Within DD-PBE0 on HSE06 geometries, interstitial Ni in α-Al2O3 in R-3c (charge +2, spin 1, about S6 symmetry, nucleus: Ni with 6 O at 1.97 Å and 2 Al at 2.24 Å, part of the defect and with the most spin) (remark: transition-metal guests' couplings missed their lab check; the orbital term is left out, and may be large) is found to have an axial ⁶¹Ni hyperfine coupling b (A∥ = a + 2b) of 5.41 MHz.